monoclinic HfO2 (P21/c), La on Hf's site next to S on O's site, charge 0, spin 1/2, on the O site with 3 Hf at a mean 2.08 Å, about C1 symmetry, nucleus: Hf with 6 O at 2.04 to 2.24 Å and 1 S at 2.45 Å, 2.45 Å from the atom with the most spin / DD-PBE0 on HSE06 geometries (remark: this charge is never the stable one) / spin-up minus spin-down electron count in the atom's Voronoi cell: 0.011 electrons